DFT results

C (space group Fd-3m), Co on C's site, charge -2, spin 3/2, about Td symmetry | PBEsol on HSE06 geometries | total carbon spin population: 1.42 electrons | total cobalt spin population: 1.58 electrons
4H-carborundum (space group P63mc, No. 186), (Ti_Si + C_Si) complex, kk configuration on the Si sublattice in 4H, -1 charge state, total spin 1/2, near-C1 symmetry | DD-PBE0 on HSE06 geometries | total carbon spin population: 0.14 electrons | total silicon spin population: 0.15 electrons | total titanium spin population: 0.71 electrons